Simulation summary

USc₂Rb₂Se₆ (space group C2/m, No. 12) by r²SCAN+rVV10 shifted to the HSE06 gap -> calculated absorption onset energy minus bandgap 0.08 eV, energy at which direct absorption first reaches 10 per micrometre 3.52 eV, coefficient of direct absorption for 589 nm light 0.00 per μm, ideal solar cell efficiency for a 0.5 μm thick absorber with direct absorption only 9.1 %
La$_2$AgScTe$_5$ (space group Cmc2$_1$, No. 36) by r²SCAN+rVV10 shifted to the HSE06 gap -> calculated absorption onset energy minus bandgap 0.47 eV, energy at which direct absorption first reaches 10 per micrometre 1.62 eV, coefficient of direct absorption for 589 nm light 15 per μm, ideal solar cell efficiency for a 0.5 μm thick absorber with direct absorption only 16.3 %
Ag$_2$HgICl$_3$ (space group Cm, No. 8) by r²SCAN+rVV10 shifted to the HSE06 gap -> calculated absorption onset energy minus bandgap 0.57 eV, energy at which direct absorption first reaches 10 per micrometre 3.30 eV, coefficient of direct absorption for 589 nm light 0.00 per μm, ideal solar cell efficiency for a 0.5 μm thick absorber with direct absorption only 8.8 %
RbBiTeSe (space group R3m, No. 160) by r²SCAN+rVV10 shifted to the HSE06 gap -> calculated absorption onset energy minus bandgap 0.31 eV, energy at which direct absorption first reaches 10 per micrometre 2.26 eV, coefficient of direct absorption for 589 nm light 4.4 per μm, ideal solar cell efficiency for a 0.5 μm thick absorber with direct absorption only 18.5 %
ordered Rb$_{0.5}$Li$_{0.5}$NdSe$_2$ (space group Cmcm, No. 63) by r²SCAN+rVV10 shifted to the HSE06 gap (remark: 4f levels left out) -> calculated absorption onset energy minus bandgap 0.45 eV, energy at which direct absorption first reaches 10 per micrometre 3.08 eV, coefficient of direct absorption for 589 nm light 0.00 per μm, ideal solar cell efficiency for a 0.5 μm thick absorber with direct absorption only 9.0 %
BaHfTe$_3$ (space group Pnma, No. 62) by r²SCAN shifted to the HSE06 gap + spin-orbit coupling -> calculated absorption onset energy minus bandgap 0.04 eV, energy at which direct absorption first reaches 10 per micrometre 1.75 eV, coefficient of direct absorption for 589 nm light 21 per μm, ideal solar cell efficiency for a 0.5 μm thick absorber with direct absorption only 3.0 %
K$_5$AgBi$_2$ (space group R$\bar{3}$m, No. 166) by r²SCAN+rVV10 shifted to the HSE06 gap -> calculated absorption onset energy minus bandgap 0.46 eV, energy at which direct absorption first reaches 10 per micrometre 1.94 eV, ideal solar cell efficiency for a 0.5 μm thick absorber with direct absorption only 18.0 %
Ca$_3$AgO$_4$ (space group Cmmm, No. 65) by r²SCAN shifted to the HSE06 gap -> calculated absorption onset energy minus bandgap 0.13 eV, energy at which direct absorption first reaches 10 per micrometre 1.52 eV, coefficient of direct absorption for 589 nm light 27 per μm, ideal solar cell efficiency for a 0.5 μm thick absorber with direct absorption only 28.7 %
Ti4V2O9 (space group Cc) by r²SCAN+U shifted to the HSE06 gap -> calculated absorption onset energy minus bandgap 0.10 eV, energy at which direct absorption first reaches 10 per micrometre 1.69 eV, coefficient of direct absorption for 589 nm light 33 per μm, ideal solar cell efficiency for a 0.5 μm thick absorber with direct absorption only 27.9 %
NbHSe$_2$ (space group R3m, No. 160) by r²SCAN+rVV10 shifted to the HSE06 gap -> calculated absorption onset energy minus bandgap 0.64 eV, energy at which direct absorption first reaches 10 per micrometre 2.81 eV, coefficient of direct absorption for 589 nm light 0.00 per μm, ideal solar cell efficiency for a 0.5 μm thick absorber with direct absorption only 7.9 %
Li$_3$NdTb$_2$Se$_6$ (space group C2/m, No. 12) by r²SCAN shifted to the HSE06 gap (remark: 4f levels left out) -> calculated absorption onset energy minus bandgap 1.07 eV, energy at which direct absorption first reaches 10 per micrometre 3.38 eV, coefficient of direct absorption for 589 nm light 0.00 per μm, ideal solar cell efficiency for a 0.5 μm thick absorber with direct absorption only 1.6 %
RbK2NpF6 (space group P21/c) by r²SCAN shifted to the HSE06 gap -> calculated absorption onset energy minus bandgap 2.16 eV, energy at which direct absorption first reaches 10 per micrometre 4.89 eV, coefficient of direct absorption for 589 nm light 0.00 per μm, ideal solar cell efficiency for a 0.5 μm thick absorber with direct absorption only 2.2 %
RbPaTe$_2$Cl (space group P2$_1$/m, No. 11) by r²SCAN+rVV10 shifted to the HSE06 gap -> calculated absorption onset energy minus bandgap 0.13 eV, energy at which direct absorption first reaches 10 per micrometre 3.75 eV, coefficient of direct absorption for 589 nm light 0.00 per μm, ideal solar cell efficiency for a 0.5 μm thick absorber with direct absorption only 10.4 %
BiCuGe$_2$O$_6$ (space group C2/c, No. 15) by r²SCAN shifted to the HSE06 gap + spin-orbit coupling -> calculated absorption onset energy minus bandgap 0.04 eV, energy at which direct absorption first reaches 10 per micrometre 3.36 eV, coefficient of direct absorption for 589 nm light 0.00 per μm, ideal solar cell efficiency for a 0.5 μm thick absorber with direct absorption only 13.6 %
Gd$_4$NCl$_5$ (space group C2/m, No. 12) by r²SCAN shifted to the HSE06 gap -> calculated absorption onset energy minus bandgap 0.26 eV, energy at which direct absorption first reaches 10 per micrometre 0.52 eV, coefficient of direct absorption for 589 nm light 44 per μm, ideal solar cell efficiency for a 0.5 μm thick absorber with direct absorption only 1.9 %
CeCd$_3$P$_3$ (space group P6$_3$/mmc, No. 194) by r²SCAN shifted to the HSE06 gap -> calculated absorption onset energy minus bandgap 0.04 eV, energy at which direct absorption first reaches 10 per micrometre 2.30 eV, coefficient of direct absorption for 589 nm light 8.1 per μm, ideal solar cell efficiency for a 0.5 μm thick absorber with direct absorption only 26.7 %